formula  system  method  remark  result
gas-phase ion-pair formation e⁻ + EtCHO → CH3CHCHO⁺ + H⁻ + e⁻  parent molecule: propanal  r²SCAN-D4//ωB97X-D3(BJ)  not checked against measurements  thermochemical threshold at 0 K 11.70 eV
low-density a-InGaZnO4 (ρ = 5.53 g/cm³)  O atom (bonded to 3 Ga; 2.80 Å from the defect) at an O vacancy (charge 0; the missing O was bonded to 2 Ga and 2 Zn; nearest metals Ga at 1.2 Å, Zn at 1.8 Å, Zn at 1.9 Å, Ga at 2.6 Å and Ga at 2.9 Å)  r²SCAN  not checked against measurements; a learned potential made the glass; with the core hole its sign may differ  O 1s XPS binding energy shift (initial-state approximation) referenced to the mean of all O sites in the defect-free film 0.69 eV; O 1s binding energy shift in the initial-state approximation, relative to the same atom without the defect 0.26 eV
gadolinium-doped HfO2 in the polar Pca2_1 phase, Gd on 6.25% of cation sites with compensating V_O on 1.56% of O sites  stress-free, one Hf30Gd2O63 SQS, homogeneous ferroelectric reversal along the tetragonal-mediated path  r²SCAN+rVV10  not checked against measurements; the tetragonal structure is distorted  polarization switching barrier 69.9 meV per formula unit; E_reversed − E_initial (dopants fixed in place) 23.9 meV per formula unit; spontaneous polarisation along c, taken as half the switched charge 49.1 μC cm⁻²
process e⁻ + SiCl(NCO) → SiCl + NCO⁻ (dissociative attachment, gas phase)  -  ωB97M-V//ωB97X-D3(BJ)  not checked against measurements  thermochemical threshold at 0 K 1.29 eV
a free-standing (001) film of 6 cation layers cut from antipolar orthorhombic (Pbca) ZrO2  indexed on a 10.1 × 5.3 × 5.1 Å cell, at +1.5% biaxial strain, bare  LDA on r²SCAN+rVV10 geometries  not checked against measurements  surface energy (mean of both faces, relative to the equally strained crystal) 1.83 J/m^2; energy with respect to strain-free monoclinic bulk (P21/c) 593.6 meV per cation; total energy of the uncleaved crystal at matching strain relative to that of undeformed monoclinic bulk (space group P21/c) 73.8 meV per cation; unsigned vacuum potential jump ΔV_vac between opposite faces 0.00 eV
thermal ALD of Ru on Ru(0001) from Ru(dmbd)(CO)3, then NH3  doses: 10 Pa for 2 s then 100 Pa for 10 s, with 5 s purges, dmbd: 2,3-dimethylbutadiene  a mean-field microkinetic model on r²SCAN+rVV10//rev-vdW-DF2 (worse than guessing on published processes)  this model missed its lab check; the model has no sink for the precursor's carbon, so any that stays limits growth; no growth of Ru, with solid C favoured; that may be false, as this functional puts deposition too far uphill; not yet steady  net growth per cycle (GPC) of Ru at 100 °C 0.00 atoms/nm²
rutile TiO2 with 2 Ti replaced by La and 1 oxygen vacancy in a supercell of 12 formula units  energetically most favorable arrangement found, no external stress, P1 space group, axes of the rutile parent cell with a ≤ b, single-domain fixed-cell response at 0 K  LDA  the same calculation in r2SCAN+rVV10 missed its lab check; the rutile cell is probably only metastable; the rutile cell is partly reconstructed; the rutile cell can't hold a distortion that may lower it; the cell is polar, so this may be a frozen ferroelectric's response; undoped rutile TiO2 comes out much too soft  lowest principal value of the static dielectric constant κ 35.3; intermediate principal static relative permittivity 38.7; max. principal static k-value 65.3
the reaction SiCl* + H* → HCl* + Si* on Si-terminated Mo5Si3(110)  -  r²SCAN+rVV10//rev-vdW-DF2  the same calculation in rev-vdW-DF2 missed its lab check  E_act vs. separately adsorbed reactants 2.27 eV
the gas-phase reaction Cu(acnac)2 → Cu(acnac) + acnac  acnac: 4-methylamino-3-penten-2-onato  PBE0-D3(BJ)  -  Cu-L bond length in the reactant (L = leaving ligand, bound through N) 1.957 Å; Cu-L bond length in the reactant (L = leaving ligand, bound through O) 1.920 Å; total Mayer-Wiberg bond order to the leaving ligand 0.61; Bader charge of the leaving ligand in the reactant -0.58 e; non-ZPE-corrected dissociation energy to fragments in their unrelaxed geometries 392 kJ mol⁻¹
wurtzite-type GaN with magnesium substituted on 8.33% and zirconium on 8.33% of the cation sites  stress-free, Ga40Mg4Zr4N48 SQS supercell, one configuration  r²SCAN+rVV10  -  average Born effective charge of Ga perpendicular to the c axis 2.66 e; average Born effective charge of Ga along the c axis 2.79 e; average Born effective charge of Mg perpendicular to the c axis 1.87 e; average Born effective charge of Mg along the c axis 2.09 e; average Born effective charge of Zr perpendicular to the c axis 3.83 e; average Born effective charge of Zr along the c axis 4.27 e
gas-phase dissociative electron attachment e⁻ + CH2(SiMe3)2 → (CH3)3SiCHSi(CH3)3 + H⁻  parent molecule: bis(trimethylsilyl)methane  CCSD(T)//ωB97X-D3(BJ)  not checked against measurements  thermochemical threshold at 0 K 3.46 eV
C-for-Si substitution at the CoSi2(111)/3C-SiC(111) coincidence-lattice interface with Si/Si terminations  solute coverage 1 atom per 1.10 nm², 9:13 coincidence cell, 13.9° rotation, SiC strained 1.5% and 1.5%  r²SCAN  not checked against measurements; an idealized interface, with no sites tried inside the SiC  free-surface segregation energy (substitutional, bulk CoSi2 reference, solute on the CoSi2 fracture face, negative = binding) -0.85 eV
TiNBr on the N/Ti-terminated (100) surface of TiN  -  RPBE//rev-vdW-DF2  the same calculation in rev-vdW-DF2 missed its lab check  formation energy referenced to solid Ti and gas-phase HBr, NH3 and H2 -1.08 eV
gas-phase reaction AlCl3(py) → AlCl3 + pyridine  py: pyridine  a collision-limit estimate on CCSD(T)//PBE0-D3(BJ)  not checked against measurements  log10(k∞,max/s⁻¹) at 200 °C -0.7; log10(k∞,max/s⁻¹) at 300 °C 2.6; log10(k∞,max/s⁻¹) at 400 °C 4.9
near-interface Si dangling bond with three Si neighbours in ZrO2/SiO2/Si(001)  in the silicon, 0.6 Å away from interface 1 with SiO2, top (001) face  HSE  one site in one model  net spin moment, q = -1 0.00 μ_B; shortest bond length of the Si atom, to Si, charge state -1 2.392 Å; IAO atomic charge of Si for the defect in charge state -1 -0.32 e
monoclinic HfO2(010) between TiN(001) electrodes with 3.7 more O per nm²  O atom (bonded to 1 Ti at 1.98 Å and 2 Hf at 2.05 to 2.20 Å; 2.0 Å into the monoclinic HfO2(010) from the electrode's outer plane) in a stack  PBEsol ΔSCF on r²SCAN geometries  atoms' shifts narrowly missed their lab check; one small model of the interface; the oxide's binding energies are probably too high  BE(O 1s) from the Fermi level after calibration against a single measured line 530.44 eV